First-principles data

formula  symmetry  method  volume [Å³/atom]
V6InSn  No. 38  r²SCAN  15.7